Calculated properties

hydroxylated monoclinic HfO2(-111) slab with a terminal OH density of 2.3 nm⁻² and a bridging OH density of 2.3 nm⁻², reaction Hf(NMe2)4 → Hf(NMe2)3* + NMe2* (Hf(NMe2)4 = tetrakis(dimethylamido)hafnium) at a full inhibitor layer of (dimethylamino)trimethylsilane (bound by SiMe3(NMe2) + H* → SiC3H9* + C2H7N; 3.1 per nm²), 10 Pa gas pressure, 1.31 nm² cell | transition-state theory on optB88-vdW//r2SCAN+rVV10 (remark: not checked against measurements; from a constrained structure, not a true saddle; the final products' energy is unknown; with estimated vibrations) | log10 of the net rate per site in s⁻¹ at 150 °C, for this reaction in the absence of competing ones: -56.6 | log10 of the net rate per site in s⁻¹ at 250 °C, for this reaction in the absence of competing ones: -47.5 | log10 of the net rate per site in s⁻¹ at 350 °C, for this reaction in the absence of competing ones: -41.3
clean (111) facet of Cu, reaction [C8H17O3P]H* + Ru(EtCp)2 → [C8H17O3P]Ru(EtCp)* + EtCpH (Ru(EtCp)2 = bis(ethylcyclopentadienyl)ruthenium) at a full inhibitor layer of octylphosphonic acid (bound by OctPO3H2 → PC8H18O3* + ½ H2; 5.4 per nm²), 10 Pa gas pressure, 1.48 nm² cell | transition-state theory on rev-vdW-DF2//r2SCAN+rVV10 (remark: not checked against measurements; from a constrained structure, not a true saddle; the final products' energy is unknown; with estimated vibrations) | log10 of the net rate per site in s⁻¹ at 150 °C, for this reaction in the absence of competing ones: -131.6 | log10 of the net rate per site in s⁻¹ at 250 °C, for this reaction in the absence of competing ones: -106.6 | log10 of the net rate per site in s⁻¹ at 350 °C, for this reaction in the absence of competing ones: -89.5
α-cristobalite SiO2(101) surface with 4.9 Si-H groups per nm², reaction Si-H* + HfCp(NMe2)3 → Si-NMe2* + HfH(C5H5)(NMe2)2 (HfCp(NMe2)3 = (cyclopentadienyl)tris(dimethylamido)hafnium), 10 Pa gas pressure, 1.63 nm² cell | transition-state theory on ωB97M-V//r2SCAN+rVV10 (remark: r2SCAN+rVV10 missed its lab check on sticking probabilities) | log10 of the net rate per site in s⁻¹ at 150 °C, for this reaction in the absence of competing ones: -3.9 | log10 of the net rate per site in s⁻¹ at 250 °C, for this reaction in the absence of competing ones: -4.0 | log10 of the net rate per site in s⁻¹ at 350 °C, for this reaction in the absence of competing ones: -4.1 | log10 of the net rate per site in s⁻¹ at 450 °C, for this reaction in the absence of competing ones: -4.1
bare (100) face of TiN, reaction WCl5 → WCl4* + Cl* at a full inhibitor layer of bis(dimethylamino)dimethylsilane (bound by SiMe2(NMe2)2 → SiC4H12N* + C2H6N*; 1.1 per nm²), 10 Pa gas pressure, 1.78 nm² cell | transition-state theory on optB88-vdW//r2SCAN+rVV10 (remark: not checked against measurements; a higher saddle may lie on the way; its electronic state is in doubt; no saddle was found; the product can fall back, so it assumes a further step that takes 1 s; the products lie above the transition state; with estimated vibrations) | log10 of the net rate per site in s⁻¹ at 250 °C, for this reaction in the absence of competing ones: -7.9 | log10 of the net rate per site in s⁻¹ at 400 °C, for this reaction in the absence of competing ones: -6.1 | log10 of the net rate per site in s⁻¹ at 550 °C, for this reaction in the absence of competing ones: -5.0
clean (0001) facet of Ru, reaction Hf(NMe2)4 → C8H23HfN4* + H* (by C-H scission; Hf(NMe2)4 = tetrakis(dimethylamido)hafnium) at a full inhibitor layer of p-toluidine (bound by toluidine → C7H8N* + ½ H2; 1.9 per nm²), less one molecule per cell,, 10 Pa gas pressure, 1.57 nm² cell | transition-state theory on optB88-vdW//r2SCAN+rVV10 (remark: not checked against measurements; with estimated vibrations) | log10 of the net rate per site in s⁻¹ at 150 °C, for this reaction in the absence of competing ones: 4.1 | log10 of the net rate per site in s⁻¹ at 250 °C, for this reaction in the absence of competing ones: 4.1 | log10 of the net rate per site in s⁻¹ at 350 °C, for this reaction in the absence of competing ones: 4.0
clean (110) facet of W, reaction ZrCp(NMe2)3 → C11H22N3Zr* + H* (by C-H scission; ZrCp(NMe2)3 = (cyclopentadienyl)tris(dimethylamido)zirconium) at a full inhibitor layer of (dimethylamino)trimethylsilane (bound by SiMe3(NMe2) → SiC5H14N* + ½ H2; 2.0 per nm²), less one molecule per cell,, 10 Pa gas pressure, 1.48 nm² cell | transition-state theory on r2SCAN+rVV10 (remark: not checked against measurements; an unconfirmed saddle; assumes that the H is carried off; with estimated vibrations) | log10 of the net rate per site in s⁻¹ at 150 °C, for this reaction in the absence of competing ones: 4.2 | log10 of the net rate per site in s⁻¹ at 250 °C, for this reaction in the absence of competing ones: 4.1 | log10 of the net rate per site in s⁻¹ at 350 °C, for this reaction in the absence of competing ones: 4.1